{"formula": "pristine (111) facet of Ni", "case": "ordered monolayer of the alkyne C12H5F17 (R-C≡CH → RCC* + ½ H2, R = 1H,1H,2H,2H-perfluorodecyl), Γ = 2.75 molecules nm⁻², 1/cell", "xc": "rev-vdW-DF2", "remark": "not checked against measurements; uncertain by about 0.2 μB", "FM slab spin moment difference, coated minus uncoated [μB per molecule]": -1.4}
{"formula": "bare Co(0001)", "case": "ordered monolayer of the phosphonic acid C18H39O3P (R-PO(OH)2 → RPO3H* + ½ H2, R = octadecyl), 3.81 molecules per nm², 1 per cell", "xc": "optB88-vdW on rev-vdW-DF2 geometries", "remark": "not checked against measurements; uncertain by about 0.2 μB", "FM slab spin moment difference, coated minus uncoated [μB per molecule]": 0.0}